Simulation summary

## barium calcium titanium oxide (BaCaTiO4) (P2_1/m, #11)
DFT (PBE) results
ΔE_f: -3.01 eV/atom

## Sr4NiGe3O12 (C2/m, #12), no spin
DFT (r2SCAN) results
ΔE_f: -2.33 eV/atom

## ZnSO2 (I-42d)
DFT (PBE) results
ΔE_f: -1.21 eV/atom

## strontium cerium nitride (SrCeN2) (P4/nmm, #129)
DFT (r2SCAN) results
ΔE_f: -1.33 eV/atom

## potassium tungsten molybdenum selenide (K2W3Mo3Se6) (P-6, #174)
DFT (r2SCAN) results
ΔE_f: -0.74 eV/atom

## potassium cobalt iron oxide (K5Co2Fe3O10) (P4, #75)
r2SCAN+U results
ΔE_f: -1.59 eV/atom

## La(CO3)(OH) (Imm2, #44)
r2SCAN+rVV10 results
ΔE_f: -2.29 eV/atom

## half-Heusler ScPdSb (F-43m)
DFT (r2SCAN) results
ΔE_f: -1.14 eV/atom